Computed values

According to r2SCAN+rVV10, TiO₂ in the rutile structure with 2 N in place of O and 1 vacant O site for every 16 formula units (lowest-energy configuration found, relaxed to zero stress, space group Cm, parent rutile axes with a ≤ b) (remark: not checked against measurements; the cell is polar, so this may be a frozen ferroelectric's response; undoped rutile TiO2 comes out much too soft; includes local shifts around the defects) has an ionic polarization from formal charges of 9.8 μC/cm².

At the vdW-DF2 level, pyrrole adsorbed on W(110), with half a layer of O in threefold hollows (2×1) (associative (non-dissociative) adsorption at 0.88 nm⁻²) (remark: not checked against measurements) shows an adsorption energy (negative if bound) of -0.64 eV.

At the r2SCAN ΔSCF on r2SCAN+rVV10 geometries level, an N atom (bonded to 2 H and N, and to Rh of the surface; one of 2 alike) of intact adsorbed N2H4 on clean Rh(111) (at a coverage of 1.01/nm²) shows a core-level N 1s binding energy (from the Fermi level, calibrated to one measured line) of 401.16 eV.

At the rev-vdW-DF2 level, CH₃CH(CH₃)C(CH₃)CH₃/Ru(0001) (remark: some starts fell apart, so it may be short-lived) shows a net Bader charge on the adsorbate of -0.18 e, a work function change on adsorption (one adsorbate per 1.02 nm²) of -1.04 eV and a highest harmonic wavenumber of the adsorbate of 3024 cm-1.

At the r2SCAN on PBEsol geometries level, randomly placed Nb atoms on Si sites in niobium disilicide (NbSi₂) (P6₂22, #180) (5% of Si sites, equivalent to 3.2 per 100 total lattice sites) shows a rough share of the projected density of states at the Fermi level (on Nb) of 86 % and a rough share of the projected density of states at the Fermi level (on Si) of 14 %.

According to r²SCAN, Al at the Ir(111)/TaN(0001) coincidence interface with Ta-terminated WC-type TaN (area per solute 1.02 nm², supercell with 16:13 surface cells, rotation angle 13.9°, in-plane strains in TaN of 2.7% and 2.7%) (remark: not checked against measurements; an idealized interface, with no sites tried inside the TaN; the host has moments that may be an artifact; the conductor would break within itself first) has a free-surface segregation energy from a substitutional site in bulk Ir (negative if bound) (solute on the Ir fracture surface) of -0.50 eV.

At the HSE06 level, adsorbed Hf atom (Hf_ad) on free-standing monolayer 1T-HfSe₂ (remark: such values missed their lab check) shows a transition level above valence band (+2/+1) of 0.62 eV, a transition level below conduction band (+2/+1) of 0.74 eV, a transition level relative to the vacuum level (+2/+1) of -5.51 eV, a transition level above valence band (+1/0) of 0.75 eV, a transition level below conduction band (+1/0) of 0.61 eV and a transition level relative to the vacuum level (+1/0) of -5.38 eV.

According to TASK on r2SCAN+rVV10 geometries, the Rh(001)/wz-AlN(0001)/Rh(001) heterostructure under short-circuit conditions (8 cation layers, fcc rhodium pseudomorphic to the film, single ferroelectric domain, abrupt junctions) (remark: the same calculation in r2SCAN+rVV10 missed its lab check; includes any change in the interface's bonding) has a change in the electron barrier on polarization switching (pointing away from the electrode minus toward it) of 0.07 eV.

According to r²SCAN, C on Zr's site in HfZrO4 (P-1) (an ordered alloy) has a unpaired electrons (charge -2) of 0.0.

According to r2SCAN on r2SCAN+rVV10 geometries, a surface Ir atom (bonded to 9 Ir, and to I of the adsorbate; 1.2 Å below the adsorbate-free surface's top heavy atom; one of 4 alike) beside reacted HfI4 (split into HfI3 (on Ir and O) and I (on Ir)) on Ir(111) slab with a p(2×2) array of O adatoms in threefold fcc positions (¼ monolayer) (at a coverage of 0.98/nm²) (remark: other products may be lower) has a Bader charge of Ir (ground state) of -0.04 e, a Bader charge of Ir (with the core hole, counting its charge) of -0.20 e and a range of the initial-state Ir 4f7/2 shifts over the like atoms (highest less lowest) of 0.21 eV.

At the r²SCAN level, interstitial O in amorphous In-Ga oxide (In:Ga = 2:1) (at a site where it rests at charge 0 as a peroxide ion, with O bonded to Ga at 2.07 Å, In at 2.31 Å, In at 2.55 Å, and O bonded to In at 2.14 Å, In at 2.19 Å) (remark: a learned potential made the glass; not checked against measurements, and a related check on crystals missed; one site in one model) shows a transition level above valence band (0/-2) of 0.90 eV.

At the RPBE + transition-state theory with a kT/h prefactor level, a regular Zn-O bond near the boundary between an amorphous SiO₂ layer and its amorphous InGaZnO₄ underlayer (model 2) (0.1 Å into the amorphous SiO2 from interface 1, total charge 0, reaction: Zn-O + H2O → Zn-OH + H-O) (remark: one path at one site in one model; no saddle lies above both ends; not checked against measurements) shows a log10 of the zero-point-corrected reverse rate per second (at 125 °C) of 4.6 and a log10 of the zero-point-corrected reverse rate per second (at 400 °C) of 8.2.

According to r2SCAN ΔSCF on HSE06 geometries, an O atom (bonded to 2 Si at 1.59 to 1.60 Å with an angle of 162°; 3.4 Å from the defect's centre; 1.9 Å into the amorphous SiO2 from the interface at the C face (000-1) of 4H-SiC) at a C dangling bond (backed by three Si) with added F (charge 0; at the interface at the C face (000-1) of 4H-SiC) in a stack of SiO₂/4H-SiC stack with (0001) and (000-1) interfaces (model 3) (remark: atoms' shifts narrowly missed their lab check; one small model of the interface) has a core-level O 1s binding-energy shift (relative to the mean line inside the amorphous SiO2 without the defect) of -0.32 eV.

At the rev-vdW-DF2//r2SCAN+rVV10 level, the reaction H2O(g) → OH* + H* (dissociative adsorption) at two neighbouring atoms of a step's edge (bare Si and bare Si) on 4H-polytype SiC, (0001̄) surface with bilayer steps, remaining dangling bonds terminated by H (surface supercell of 2.62 nm²) (remark: not checked against measurements; a structure isn't fully relaxed; its electronic state is in doubt) shows a reaction energy (from the separated reactants to the product) of -3.93 eV.

According to HISS, an interstitial N2 molecule in amorphous Ga-Zn oxide (Ga:Zn = 2:1) (at a site beside a void where it rests at charge 0 as an N2 molecule, with N bonded to no metal, and N bonded to Zn at 2.20 Å, Fermi level at the conduction band minimum, against N2 gas) (remark: a learned potential made the glass; not checked against measurements; without dispersion; one site in one model) has a formation energy (charge 0) of 1.20 eV.

At the RPBE level, a single Mo adatom on two layers of pseudomorphic Cu on Co(0001) (remark: the same calculation in r2SCAN+rVV10 missed its lab check on metal adatoms; the added element's arrangement is assumed) shows an adsorption energy from the free atom (negative if bound) of -2.070 eV.

According to harmonic transition-state theory on optB88-vdW//rev-vdW-DF2, loss of one H atom from adsorbed CH₂ to the surface, forming CH* and H*, on Al-terminated RuAl(100) (remark: the same calculation in rev-vdW-DF2 missed its lab check on barriers) has a log10 of the forward rate constant in s⁻¹ (200 °C) of -2.0, a log10 of the forward rate constant in s⁻¹ (300 °C) of 0.7, a log10 of the forward rate constant in s⁻¹ (400 °C) of 2.5 and a log10 of the backward rate constant in s⁻¹ (300 °C, per site at unit coverages) of 4.3.

At the PBEsol level, B-doped wurtzite Al₀.₆₇Sc₀.₃₃N with B on 16.7% of cation sites (zero stress, single Al₂₄Sc₁₆B₈N₄₈ SQS, monodomain state) (remark: not checked against measurements) shows a piezoelectric constant e33 of 2.71 C/m², a piezoelectric constant e31 of -0.70 C/m², a piezoelectric constant e15 of -0.20 C/m² and a piezoelectric constant e31,f of a clamped film of -2.55 C/m².

According to ωB97M-V/C-PCM//B3LYP-D4, Si-Sn bond breaking by HF₂⁻(aq) in SiGeSn modeled as a Si(OH)₃-SnH₃ cluster (3 extra explicit H2O, [etchant] = 1 M, associative pathway) (remark: this method missed its lab check; in ωB97M-V/SMD it lies below a neighboring minimum, so is no barrier from that side) has a Gibbs energy of the second transition state relative to the separated reactants (Si-Sn breaks, 25 °C) of 18.9 kJ/mol.

At the r²SCAN level, interstitial Ir in amorphous Ti₄₂C₁₇N₄₁ (inserted into the largest voids, then relaxed, average over sites) (remark: a learned potential made the glass) shows a Bader charge of Ir (at rest) of -0.27 e, a Bader volume of Ir (at rest) of 20.7 Å³, a magnetic moment of Ir (at rest) of 0.0 μB and a distance from Ir to its nearest atom (at rest) of 2.01 Å.

According to PBE0-D3(BJ)/SMD//B3LYP-D4, the aqueous cleavage of the Si-N bond of Si(OH)3-N(SiH3)2 (a cluster model of silicon nitride) by HF2⁻ (3 further explicit waters, etchant at 1 mol/L, associative path) (remark: this method missed its lab check) has a Gibbs energy of the product complex relative to the separated reactants (25 °C) of -27.1 kJ/mol.

According to HSE06 ΔSCF on r2SCAN+rVV10 geometries, a surface Al atom (bonded to 5 O, and to O of the adsorbate; 2.0 Å below the adsorbate-free surface's top heavy atom) beside intact adsorbed RuCpEt(CO)2 on amorphous Al₂O₃ with 7.2 OH groups/nm² (at a coverage of 0.90/nm²) (remark: its lab check passed, but had no case like this; one small patch, and a learned potential made the glass; the surface is metastable, as it has a lower form; its calibration, in a metal, may not carry over) has a core-level Al 2p3/2 binding energy (from the vacuum level of the adsorbate-free surface, calibrated to one measured line) of 80.03 eV.

At the r2SCAN-D4//PBE0-D3(BJ) level, the gas-phase reaction Y(OEt)3 + H2O → Y(OH)(OEt)2 + EtOH (remark: not checked against measurements) shows a reaction enthalpy at 298 K of 6.5 kJ/mol.

At the r²SCAN level, W replacing Ga near the interface of an amorphous Al₂O₃ layer on amorphous InGa₃Zn₂O₈ (d_int = 6.3 Å (in a-InGa₃Zn₂O₈, from interface #1)) (remark: one site in one model; the glass itself may hold the carrier; includes a wider rearrangement of the stack; the same calculation in HSE06 missed its lab check) shows a transition level above valence band of amorphous InGa3Zn2O8 (+3/+2) of 1.41 eV.